LAK predicts that TiSiO$_{4}$ (P6$_{3}$mc, No. 186) (remark: doubtful: it includes the strain energy of another functional's geometry) has an energy of mixing from SiO2 and TiO2 in the P63/mmc structure of 5.118 meV/atom.
GGA-PBEsol predicts that the (110) facet of Y$_{4}$AgAl$_{3}$ intermetallic (P4/mmm, No. 123) (10.0 Å film) has a surface energy of 1.2 J/m2.
HSE gives CdIn2O4 (I41/amd) a theoretical widest gap near the Fermi level of 2.541 eV and a theoretical gap between filled and empty levels of 2.541 eV.
rMS-RPBEl gives Pt$_{4}$CuAg intermetallic (I$\bar{4}$m2, No. 119) (remark: doubtful) a density of states within about 0.4 eV of the Fermi level of 0.418 states/eV per atom.
GGA-PBEsol gives Hf$_{4}$SiP (P4/mcc, No. 124) a density of states within about 0.4 eV of the Fermi level of 0.399 states/eV per atom.
SevenNet-l3i5 (machine-learned potential) gives a neutral Sn vacancy (site 1 of 2) in Ag$_{15}$InSn$_{4}$ intermetallic (P4/mmm, No. 123) (40-atom cell, from the pure elements) a defect formation energy of 0.7 eV.
PET-MAD-S 1.6 (machine-learned potential) predicts that the (001) facet of TlAt (Fm$\bar{3}$m, No. 225) (3.5 Å film) has a surface energy of 0.1 J/m2.
r²SCAN+D3(BJ)-ATM predicts that tantalum iridium oxide (TaIrO$_{4}$) (C2/m, No. 12) has a volume of 13 Å³/atom.
SevenNet-l3i5 (machine-learned potential) predicts that a neutral Ge-on-Ni antisite in hafnium nickel germanide (Hf$_{4}$NiGe) (I422, No. 97) (24-atom cell, from the pure elements) has a defect formation energy of -1.2 eV.
r²SCAN+D3(BJ)-ATM predicts that the (11$\bar{2}$0) facet of hafnium tantalum vanadium carbide (HfTaVC$_{2}$) (R3m, No. 160) (4.7 Å film) has a surface energy of 3.4 J/m2.
r²SCAN predicts that the (100) surface of HfTi2C (Cmmm) (11.4 Å film) has a work function of 4.1 eV.
vdW-DF2 gives Ga at the Sb position in strontium silver copper antimonide (SrAgCu$_{2}$Sb$_{2}$) (P$\bar{3}$m1, No. 164) (1 in 8) (remark: doubtful: it includes the strain energy of another functional's geometry) a substitution energy of 0.3 eV.
r²SCAN+rVV10 predicts that cementite-type Cr$_{3}$C has a theoretical band gap of 0.0 eV.
mTASK predicts that the (010) facet of lithium barium zirconium sulfide (Li$_{2}$Ba$_{2}$ZrS$_{5}$) (C2/m, No. 12) (6.0 Å film) has a theoretical band gap of 1.4 eV.
SevenNet-l3i5 (machine-learned potential) gives BaPd$_{2}$Ga intermetallic (Pmmn, No. 59) a bulk modulus of 51 GPa.
GGA-PBEsol predicts that Al at the vanadium position in VOF$_{2}$ (Cc, No. 9) (1 in 8) has a net spin moment of the cell of 6 μB and a largest spin moment on one atom of 0.749 μB.
GGA-PBEsol gives Sr$_{3}$Al$_{3}$SiGeNbO$_{14}$ (P3, No. 143) a volume of 13 Å³/atom.
GGA-PBEsol gives the (100) facet of ScRu$_{2}$Ga$_{2}$ intermetallic (P4/mbm, No. 127) (3.5 Å film) a density of states within about 0.2 eV of the Fermi level of 0.575 states/eV per atom.
mBEEF gives Pd at a substitutional site (12-fold site) in A15 Cr (1 in 32) a density of states within about 0.4 eV of the Fermi level of 0.772 states/eV per atom.
r²SCAN+SOC predicts that Sc$_{2}$FeRuCo$_{4}$C$_{2}$ (I4/mmm, No. 139) has a net moment of 0.4 μB/atom.
r²SCAN gives Se at the Te position (4-fold site) in vanadium silver telluride (V$_{4}$AgTe$_{8}$) (I$\bar{4}$m2, No. 119) (1 in 16) a substitution energy of -0.3 eV.
r²SCAN gives Fe$_{3}$Co$_{7}$ intermetallic (P$\bar{6}$m2, No. 187) a density of states within about 0.4 eV of the Fermi level of 0.981 states/eV per atom, a spin polarisation near the Fermi level of -73.19 % and a largest spin moment on one atom of 2.555 μB.
optPBE-vdW predicts that FePd2Cu (P4/mmm) (remark: doubtful: it includes the strain energy of another functional's geometry) has an energy of formation of -0.1 eV/atom.
HSEsol predicts that a neutral Hf-on-Fe antisite (site 2 of 2) in HfFe6Ga6 (Immm) (26-atom cell) has a density of states within about 0.4 eV of the Fermi level of 0.311 states/eV per atom, a spin polarisation near the Fermi level of -12.56 %, a net spin moment of the cell of 25.9 μB and a largest spin moment on one atom of 2.920 μB.